[RPBE//r²SCAN+rVV10] bare 4H-SiC(112̄0), etch step Cl2(g) → 2 Cl (each on 1 Si) (Cl2 breaking its Cl-Cl bond), periodic surface cell, 1.07 nm² in area (remark: not checked against measurements): ΔE_ads before reaction (negative if bound) = -0.18 eV
[r²SCAN+rVV10] β-Si₃N₄(0001) with 6.0 NH and 6.0 Si-H per nm², etch step (*N)2(*NH)SiH + H2O(g) → (*N)2(*NH)Si(OH) + H2(g) (H2O replacing H), simulation box with 1.50 nm² in-plane area (remark: not checked against measurements): ΔE_ads prior to reaction (< 0 when bound) = -0.42 eV, ΔE_rxn with reactants and products at infinite separation = -1.09 eV, reaction energy from separated reactants to separated products at the most favorable site found = -1.21 eV, reaction energy before product desorption (relative to isolated reactants) = -1.15 eV, E_des of the gaseous product = 0.06 eV
[HSE06-D3(BJ)//r²SCAN+rVV10 with a ωB97M-V cluster correction] silicon (100)-(2×1) surface, dimer dangling bonds each saturated by one H, reaction Si-H* + VCl4 → Si-VCl3* + HCl (ligand exchange on a hydrogen-ended surface), slab model with a 1.18 nm² lateral cell (remark: not checked against measurements): adsorption energy of the reactant before it reacts (negative values mean binding) = -0.45 eV, energy of the separated products relative to the separated reactants = 0.30 eV, energy of the adsorbed products relative to the separated reactants, before desorption = 0.12 eV, energy required to desorb the gaseous product = 0.18 eV
[r²SCAN+rVV10] Cl-terminated α-cristobalite SiO₂(101) (4.9 Cl nm⁻²), etch step (*O)SiCl3 + HF(g) → *OH + SiCl3F(g) (HF breaking the last Si-O back bond; once the site has reacted with 2 HCl), simulation box with 1.63 nm² in-plane area (remark: not checked against measurements): ΔE_ads prior to reaction (< 0 when bound) = -0.37 eV, ΔE_rxn with reactants and products at infinite separation = -0.07 eV, reaction energy from separated reactants to separated products at the most favorable site found = -0.14 eV, reaction energy before product desorption (relative to isolated reactants) = -0.44 eV, E_des of the gaseous product = 0.37 eV
[ωB97M-V//r²SCAN+rVV10] clean AlN(101̄0) surface, reaction GeH4(g) → GeH3* + H* (dissociative adsorption; GeH3 goes to the Al atom and H to the N atom) at two top atoms that face each other across a trough (bare Al and bare N), slab model with a 1.23 nm² lateral cell (remark: not checked against measurements): adsorption energy of the reactant before it reacts (negative values mean binding) = -0.57 eV, ΔE_rxn from the separated reactants to the product = -1.93 eV
[HSE06-D3(BJ)//r²SCAN+rVV10] Ge(110), with one H on each top Ge atom, etch step (*Ge)(*GeH)2Ge(OH) + H2O(g) → (*GeH)2Ge(OH)2 + *GeH (H2O breaking the Ge-Ge back bond), 1.36 nm² cell (remark: not checked against measurements): ΔE_ads prior to reaction (< 0 when bound) = -0.34 eV, reaction energy ΔEr (product relative to isolated reactants) = 0.46 eV
[ωB97M-V//r²SCAN+rVV10] hydroxyl-covered β-Ga₂O₃(010) surface bearing 5.8 terminal and 5.8 bridging OH groups nm⁻², reaction O-InMe(dmp)* + H2O → O-In(OH)(dmp)* + CH4 (co-reactant's ligand exchange; following O-H* + InMe2(dmp) → O-InMe(dmp)* + CH4; the grafted In is bonded to two OH of the surface; dmp = 3-dimethylaminopropyl), slab model with a 1.37 nm² lateral cell (remark: not checked against measurements): adsorption energy of the reactant before it reacts (negative values mean binding) = -0.84 eV, energy of the separated products relative to the separated reactants = -0.64 eV, reaction energy at the most stable site found, from separated reactants to separated products = -1.78 eV, energy of the adsorbed products relative to the separated reactants, before desorption = -0.87 eV, energy required to desorb the gaseous product = 0.23 eV
[RPBE//r²SCAN+rVV10] α-AlF3(01-12) with one added AlF3 unit, ligand transfer F* + AlCl(CH3)2 → Cl* + AlF(CH3)2, which hands Cl to the added Al atom (originally bonded to 5 F; already with 1 Cl in place of as many F), 1.92 nm² cell (remark: not checked against measurements): ΔE_ads before reaction (negative if bound) = -0.97 eV, ΔE (separated reactants → separated products) = 0.36 eV, ΔE from separated reactants to adsorbed products, prior to desorption = -1.13 eV, E_des(product) = 1.49 eV
[RPBE//r²SCAN+rVV10] GaN(0001) with three Cl for every four top Ga atoms, ligand transfer Cl* + Hhfac → hfac* + HCl, which hands hfac to a top Ga atom (originally bonded to 3 N and 2 Cl), periodic surface cell, 1.05 nm² in area (remark: not checked against measurements; the polar slab has an unscreened field): ΔE_ads before reaction (negative if bound) = 0.28 eV, ΔE_rxn (separated reactants → separated products, lowest-energy surface configuration found) = 1.93 eV
[HSE06-D3(BJ)//r²SCAN+rVV10] clean α-Al₂O₃(0001) surface, etch step CH3Cl(g) → CH3 (on 1 O) + Cl (on 1 Al), with the surface's O-Al and O-Al formed (CH3Cl breaking its C-Cl bond), periodic surface cell, 1.37 nm² in area (remark: not checked against measurements): ΔE_ads before reaction (negative if bound) = -1.00 eV, ΔE from the separated reactants to the product = -1.93 eV
[RPBE//r²SCAN+rVV10] H-terminated InN(0001̄), reaction SiH4(g) + H* → SiH3* + H2(g) (exchange with a surface group; the molecule's H atom bonds to the surface group's H atom, and the rest of the molecule stays on the surface) at a surface N atom, three out of four top-layer atoms carry H, 1.30 nm² simulation cell (remark: not checked against measurements): adsorption energy of the reactant before it reacts (negative values mean binding) = 0.24 eV, energy of the separated products relative to the separated reactants = 0.07 eV, energy of the adsorbed products relative to the separated reactants, before desorption = 0.08 eV, energy required to desorb the gaseous product = -0.01 eV
[RPBE//r²SCAN+rVV10] hydroxylated bixbyite In₂O₃(111) with 3.4×10¹⁴ cm⁻² bridging OH groups, reaction O-H* + SnMe(NMe2)3 → O-SnMe(NMe2)2* + HNMe2 (first ligand exchange), slab model with a 1.78 nm² lateral cell (remark: not checked against measurements): adsorption energy of the reactant before it reacts (negative values mean binding) = 1.30 eV, energy of the separated products relative to the separated reactants = 0.62 eV, reaction energy at the most stable site found, from separated reactants to separated products = -0.28 eV, energy of the adsorbed products relative to the separated reactants, before desorption = 0.83 eV, energy required to desorb the gaseous product = -0.21 eV
[r²SCAN+rVV10] clean GaAs(001)-β2(2×4), reaction CCl4(g) → CCl3* + Cl* (dissociative adsorption; CCl3 goes to the As atom and Cl to the Ga atom) at a threefold atom at the trench's edge and the dimer atom that it bears (bare Ga and bare As), 2.55 nm² cell (remark: not checked against measurements; a carrier lies partly on the slab's underside): adsorption energy of the reactant before it reacts (negative values mean binding) = -0.53 eV, ΔE_rxn from the separated reactants to the product = -2.28 eV
[rev-vdW-DF2//r²SCAN+rVV10] fluorinated wurtzite ZnO(10-10), with 11.9 F per nm², ligand transfer F* + BI3 → I* + BFI2, which hands I to a top Zn atom (originally bonded to 4 F and 1 O), 1.34 nm² cell (remark: not checked against measurements; the surface is metastable, as it has a lower form): ΔE_ads before reaction (negative if bound) = -1.16 eV, ΔE from separated reactants to adsorbed products, prior to desorption = -1.25 eV, ΔE_rxn (separated reactants → separated products, lowest-energy surface configuration found) = -1.57 eV
[rev-vdW-DF2//r²SCAN+rVV10] clean InP(111)A-(2×2) surface, reaction AsH2C(CH3)3(g) → AsHC(CH3)3* + H* (dissociative adsorption; AsHC(CH3)3 goes to the In atom and H to the P atom) at two bonded surface atoms (bare In and bare P), slab model with a 1.80 nm² lateral cell (remark: not checked against measurements): adsorption energy of the reactant before it reacts (negative values mean binding) = -0.59 eV, ΔE_rxn from the separated reactants to the product = -0.79 eV
[HSE06-D3(BJ)//r²SCAN+rVV10] hydroxylated m-ZrO₂(1̄11) slab carrying 4.5 bridging OH groups per square nanometre, reaction O-H* + Si2Cl6 → O-Si(SiCl3)Cl2* + HCl (first ligand exchange; SiCl3 = trichlorosilyl), simulation box cross-sectional area: 1.33 nm2 (remark: not checked against measurements; includes a rearrangement of the surface): ΔE_ads of the pre-reaction complex (negative when bound) = -2.97 eV